First-principles data

r2SCAN+rVV10 run on amorphous SiO2, reaction Si-O + H2O → Si-OH + H-O of one molecule with one Si-O bond, at one 1.63 Å bond picked as typical, with the attacked Si bonded to 4 O, and the leaving O to 2 Si at an angle of 142° to the bond (remark: barely checked against measurements; a learned potential made the glass; probably about 0.2 eV too low, to judge by coupled cluster on molecules) finished: relative TS energy ΔETS (w.r.t. the gas-phase reactant and guest-free glass) = 1.23 eV, ΔE‡ relative to the molecule's lowest minimum beside the bond = 1.70 eV